First-principles data

Sc8As4S3 (C2/m, No. 12), W incorporated on the Sc sublattice (W_{Sc}) (next to 2 As and 3 S), sublattice concentration 1/16 by r2SCAN+rVV10 -> electronic DOS in a window of about ±0.4 eV centered on the Fermi energy 0.412 states/eV per atom
Ca5Ir3S6O6 (P-62m, No. 189) by vdW-DF-cx -> electronic DOS in a window of about ±0.4 eV centered on the Fermi energy 0.590 states/eV per atom, DOS spin polarization near E_F -9.68 %, largest local spin magnetic moment μ_spin 0.491 μ_B
In3S4 (Cmmm) by LDA -> electronic DOS in a window of about ±0.4 eV centered on the Fermi energy 0.138 states/eV per atom
Au3SnSb2 (I4/mmm), neutral Sb-on-Au antisite (next to 5 Sb and 1 Sn), 30-atom cell by HISS -> electronic DOS in a window of about ±0.4 eV centered on the Fermi energy 0.348 states/eV per atom
Pt6Pd4Si5 (C2, No. 5) by r2SCAN+rVV10 -> electronic DOS in a window of about ±0.4 eV centered on the Fermi energy 0.320 states/eV per atom
ScW2Fe9 (R-3m, No. 166), neutral W vacancy (V_{W}), 36-site supercell by r²SCAN -> electronic DOS in a window of about ±0.4 eV centered on the Fermi energy 0.670 states/eV per atom, DOS spin polarization near E_F -3.03 %, total spin magnetic moment of the cell 58.6 μ_B, largest local spin magnetic moment μ_spin 2.670 μ_B
Hf2TiSiGe (Cm, No. 8) by LAK -> electronic DOS in a window of about ±0.4 eV centered on the Fermi energy 0.557 states/eV per atom
MnCo2Al (P4/mmm, No. 123) by HSE -> electronic DOS in a window of about ±0.4 eV centered on the Fermi energy 0.537 states/eV per atom, DOS spin polarization near E_F -31.17 %, largest local spin magnetic moment μ_spin 3.519 μ_B
Zr4GaC (P4/mcc, No. 124) by WC -> electronic DOS in a window of about ±0.4 eV centered on the Fermi energy 0.914 states/eV per atom
AuCu4 (Immm, No. 71) by r2SCAN+SOC -> electronic DOS in a window of about ±0.4 eV centered on the Fermi energy 0.284 states/eV per atom
Zr3Ti3SiAs2 (P31m, No. 157), P incorporated on the As sublattice (P_{As}), sublattice concentration 1/6 by r²SCAN -> electronic DOS in a window of about ±0.4 eV centered on the Fermi energy 0.515 states/eV per atom
PdAu5In2 (Pbam, No. 55), Zn incorporated on the In sublattice (Zn_{In}), 25% Zn doping by HSEsol -> electronic DOS in a window of about ±0.4 eV centered on the Fermi energy 0.278 states/eV per atom
Sn3SbBi3 (P-1), neutral Sn vacancy (site 2 of 3), 28-atom cell by r²SCAN -> electronic DOS in a window of about ±0.4 eV centered on the Fermi energy 0.495 states/eV per atom
PtSSe (P3m1, No. 156), neutral interstitial Se (Se_{i}), 36-site supercell by GFN1-xTB (tight binding) -> electronic DOS in a window of about ±0.4 eV centered on the Fermi energy 0.248 states/eV per atom
Co2Al5 (P63/mmc, No. 194), Ni incorporated on the Co sublattice (Ni_{Co}) (6-fold site), sublattice concentration 1/8 by HSE -> electronic DOS in a window of about ±0.4 eV centered on the Fermi energy 0.190 states/eV per atom
Cu3AlS4 (I-42m, No. 121), Cl incorporated on the S sublattice (Cl_{S}), sublattice concentration 1/16 by r2SCAN+D3(BJ)+SOC -> electronic DOS in a window of about ±0.4 eV centered on the Fermi energy 0.593 states/eV per atom
Ni3AgCu2Sn2 (Pm) by HSE -> electronic DOS in a window of about ±0.4 eV centered on the Fermi energy 0.324 states/eV per atom
RhCu2 (P-3m1), Co substituting for Rh, 1 in 9 by r2SCAN+rVV10 -> electronic DOS in a window of about ±0.4 eV centered on the Fermi energy 0.642 states/eV per atom, DOS spin polarization near E_F -16.32 %, total spin magnetic moment of the cell 3.917 μ_B, largest local spin magnetic moment μ_spin 2.058 μ_B
In7As5Sb2 (C2/m), Sn substituting for Sb, 1 in 4 by GGA-PBEsol -> electronic DOS in a window of about ±0.4 eV centered on the Fermi energy 0.501 states/eV per atom
AgAuTe (C2/m, No. 12), Zn incorporated on the Ag sublattice (Zn_{Ag}), sublattice concentration 1/8 by GGA-PBEsol -> electronic DOS in a window of about ±0.4 eV centered on the Fermi energy 0.155 states/eV per atom
YPtAu2 (I-4m2, No. 119), neutral Au vacancy (V_{Au}) (site 2 of 2), 36-site supercell by HSEsol -> electronic DOS in a window of about ±0.4 eV centered on the Fermi energy 0.282 states/eV per atom
WPd9Zn2 (P4/mmm, No. 123) by HSE -> electronic DOS in a window of about ±0.4 eV centered on the Fermi energy 0.405 states/eV per atom, isotropic shear modulus μ (Hill approximation) 69.48 GPa, E_VRH 183.7 GPa, C11 241.2 GPa, C12 142.1 GPa, C13 142.0 GPa
Y4Au3Zn (P4/mmm, No. 123) by GGA-PBEsol -> electronic DOS in a window of about ±0.4 eV centered on the Fermi energy 0.703 states/eV per atom
Ti10ZnSb5 (C2), neutral Ti vacancy (15-fold site), 32-atom cell by GGA-PBEsol (remark: doubtful: the average over energy may be far from the value at the Fermi level itself, and can even change the other way) -> electronic DOS in a window of about ±0.4 eV centered on the Fermi energy 0.957 states/eV per atom
Mg6GaAl (P4/mmm, No. 123) by r²SCAN -> electronic DOS in a window of about ±0.4 eV centered on the Fermi energy 0.393 states/eV per atom
bcc Au by LDA -> electronic DOS in a window of about ±0.4 eV centered on the Fermi energy 0.285 states/eV per atom
BaSrMg2In6 (C222, No. 21) by MS0 -> electronic DOS in a window of about ±0.4 eV centered on the Fermi energy 0.296 states/eV per atom, energy of mixing ΔE_mix (reference states: SrMgIn3 and BaMgIn3, both in space group I-4m2) 2.428 meV atom⁻¹
Y2FeAl5Ga (I4mm) by r²SCAN -> electronic DOS in a window of about ±0.4 eV centered on the Fermi energy 0.361 states/eV per atom
Ni5AuIn2 (I4/mmm, No. 139) by HSE -> electronic DOS in a window of about ±0.4 eV centered on the Fermi energy 0.241 states/eV per atom, DOS spin polarization near E_F 5.56 %, largest local spin magnetic moment μ_spin 0.839 μ_B
G-phase Ti6Ni7Al16 by mBEEF -> electronic DOS in a window of about ±0.4 eV centered on the Fermi energy 0.380 states/eV per atom
La2Au3AgAl4 (P-4m2, No. 115), neutral Ag antisite on the Au site (Ag_{Au}) (5-fold site), 30-site supercell by GGA-PBEsol -> electronic DOS in a window of about ±0.4 eV centered on the Fermi energy 0.555 states/eV per atom
B2 CoAl (Pm-3m) by MS-PBEl -> electronic DOS in a window of about ±0.4 eV centered on the Fermi energy 0.434 states/eV per atom